First-principles data

HfSSe (space group #156), nanosheet, number of layers: 5; PBE+D3(BJ) (remark: doubtful); ionization potential (IP): 5.63 eV
ordered Hf₀.₅Zr₀.₅O₂ (space group #12), nanosheet, 1L; rev-vdW-DF2; ionization potential (IP): 8.17 eV
ordered Sc₀.₇₅Al₀.₂₅N(010) (space group #12), 6.2 Å thick film; HSEsol; ionization potential (IP): 4.10 eV
ordered Sn₀.₅Ge₀.₅C, neutral carbon vacancy (next to 2 Ge and 1 Sn) in a sheet, 32 atoms/cell; PBE+D3(BJ); ionization potential (IP): 4.24 eV